1. Rb₃Cu₈S₆ [C2/m], r2SCAN structure, axes b < c < a: r2SCAN + Boltzmann transport with a constant relaxation time (remark: this method missed its lab check on Hall coefficients for a constant mean free path; so anisotropic that a polycrystal's value can lie far from the mean) ordinary weak-field Hall coefficient at 295 K (negative if electron-like) (averaged over directions) -6.69 ×10⁻¹⁰ m³/C
2. LaRu₃B₂ [P6/mmm], r2SCAN structure: LAK + Boltzmann transport with a constant relaxation time (remark: the same calculation in r2SCAN missed its lab check on Hall coefficients for a constant mean free path) ordinary weak-field Hall coefficient at 295 K (negative if electron-like) (field along a) 1.33 ×10⁻¹⁰ m³/C, ordinary weak-field Hall coefficient at 295 K (negative if electron-like) (field along c) 0.118 ×10⁻¹⁰ m³/C, ordinary weak-field Hall coefficient at 295 K (negative if electron-like) (averaged over directions) 0.923 ×10⁻¹⁰ m³/C
3. BaCu₂Ga [R-3m], r2SCAN structure: PBEsol + Boltzmann transport with a constant relaxation time (remark: the same calculation in r2SCAN missed its lab check on Hall coefficients for a constant mean free path; so anisotropic that a polycrystal's value can lie far from the mean) ordinary weak-field Hall coefficient at 295 K (negative if electron-like) (field along a) 0.301 ×10⁻¹⁰ m³/C, ordinary weak-field Hall coefficient at 295 K (negative if electron-like) (field along c) 2.19 ×10⁻¹⁰ m³/C, ordinary weak-field Hall coefficient at 295 K (negative if electron-like) (averaged over directions) 0.932 ×10⁻¹⁰ m³/C
4. LaAuSn [P63mc], r2SCAN structure: LAK + Boltzmann transport with a constant relaxation time (remark: the same calculation in r2SCAN missed its lab check on Hall coefficients for a constant mean free path; its Fermi surface is small, so slight doping could change this greatly) ordinary weak-field Hall coefficient at 295 K (negative if electron-like) (field along a) 330 ×10⁻¹⁰ m³/C, ordinary weak-field Hall coefficient at 295 K (negative if electron-like) (field along c) 545 ×10⁻¹⁰ m³/C, ordinary weak-field Hall coefficient at 295 K (negative if electron-like) (averaged over directions) 402 ×10⁻¹⁰ m³/C